Computed values

## KBa2O6I in R-3, Cs substituting for K, 1 in 4
PBEsol+D3(BJ)-ATM results
calculated largest Eg near the Fermi energy: 2.766 eV
calculated ε(lowest unoccupied) − ε(highest occupied): 2.766 eV

## CuTa2O6 in P-1
GGA-PBEsol results
remark: doubtful: the cells may differ in a second way, such as a distortion that only some of them made, so their differences needn't come from the stated change
crystallographic density Dx: 7.736 g/cm^3

## NaSrBi, (10-10) film, about 7 Å thick (on the ordered crystal's own axes), with Ba for the outermost Sr
r2SCAN meta-GGA results
calculated smallest valence-to-conduction band gap at the same k-point: 0.553 eV

## monoclinic Sn3S4Se2 in No. 12, free-standing 2D crystal, 2 layers thick
DFT-LDA results
mh* (harmonic average over directions): 0.337 m0

## orthorhombic cobalt phosphoselenide in No. 61
HSEsol results
cell volume per atom: 14.1 Å^3/atom

## RhNiCu2 in R-3m
GGA-PBEsol results
net magnetic moment μ: 0.12 μB per atom

## monoclinic Ga4Al2N3P3 in No. 3
HSE06 hybrid DFT results
calculated largest Eg near the Fermi energy: 0.352 eV
calculated ε(lowest unoccupied) − ε(highest occupied): 0.352 eV

## trigonal Nb2WSi3C6 in No. 156
optB88-vdW results
near-Fermi-level density of states (DOS, window half-width ≈ 0.4 eV): 0.294 states/eV per atom

## triclinic ordered Sn0.5Ge0.5 in No. 2, neutral missing Ge atom (V(Ge)) (site 2 of 3), 24-atom supercell
HSE06 hybrid DFT results
near-Fermi-level density of states (DOS, window half-width ≈ 0.4 eV): 0.150 states/eV per atom

## tetragonal Au5InGe in No. 123, substitutional Si impurity at the In site (Si(In)), site fraction 1/4
r²SCAN+SOC results
near-Fermi-level density of states (DOS, window half-width ≈ 0.4 eV): 0.304 states/eV per atom

## Ba2SnBi2 in Immm, (010) surface, 11.1 Å film
PET-OMat-S (machine-learned potential) results
E_surf: 0.33 J/m2

## trigonal GaGeSb in No. 164, neutral missing Ge atom (V(Ge)), 24-atom supercell, referenced to the pure elements
MS-B86bl results
remark: doubtful: it includes the strain energy of another functional's geometry
formation energy E_f: 1.73 eV

## Sb4STe5 in Pm, As substituting for Te (site 2 of 5), 1 in 20
rVV10 results
calculated ε(lowest unoccupied) − ε(highest occupied): 0.000 eV

## SrYZn2Ga2 in P-3m1, neutral Ga-on-Y antisite, 24-atom cell
HSE06 hybrid DFT results
near-Fermi-level density of states (DOS, window half-width ≈ 0.4 eV): 0.367 states/eV per atom

## tetragonal Ga2GeTe (110) in No. 122, film thickness 16.8 Å
vdW-DF2 results
ionization energy: 4.82 eV

## orthorhombic HfTiSi2O8 (001) in No. 71, film thickness 9.6 Å
TASK results
calculated smallest valence-to-conduction band gap at the same k-point: 1.805 eV

## TaNb3C2 in Pmn21
vdW-DF2 results
remark: doubtful: it includes the strain energy of another functional's geometry
ΔHf: -0.50 eV atom⁻¹

## orthorhombic ordered CdS0.25Te0.75 in No. 31, substitutional Zn impurity at the Cd site (Zn(Cd)) (site 3 of 3), site fraction 1/16
LC-ωPBE results
calculated largest Eg near the Fermi energy: 6.297 eV
calculated ε(lowest unoccupied) − ε(highest occupied): 6.297 eV

## β-gallium monosulfide, substitutional Pd impurity at the Ga site (Pd(Ga)), site fraction 1/16
r²SCAN+D3(BJ) results
cell parameter a: 3.605 Å
lattice constant c: 15.15 Å
⟨dNN⟩ (dopant site, 4-fold coordination): 2.345 Å
lattice volume change on a per-atom basis: -0.481 %

## Mn3Ga, (10-10)-cut slab, ≈9 Å thick, Ga → Zn substitution at the outermost Ga sites
GGA-PBEsol results
remark: doubtful
near-Fermi-level density of states (DOS, window half-width ≈ 0.2 eV): 0.973 states/eV per atom
electron spin polarization in an energy window around EF: -20.48 %
maximum atom-resolved spin moment: 2.363 Bohr magnetons

## W2Ir9Pt in P4/mmm, neutral Pt vacancy, 48-atom cell, from the pure elements
PET-MAD-S 1.6 (machine-learned potential) results
formation energy E_f: 1.43 eV

## monoclinic SnGeSi2Se8 in No. 5
HSE06 hybrid DFT results
cell parameter a: 8.536 Å
cell length b: 9.484 Å
lattice constant c: 8.546 Å

## HfGe3Si2N8 in R3m, neutral Ge vacancy, 28-atom cell
r2SCAN meta-GGA results
average outward relaxation of the first-neighbor shell around the defect: 0.072 Å
largest host-atom relaxation distance: 1.456 Å

## Ba3CaAg4Se2Te2F4 in I4mm
r2SCAN meta-GGA results
ΔHf: -2.20 eV atom⁻¹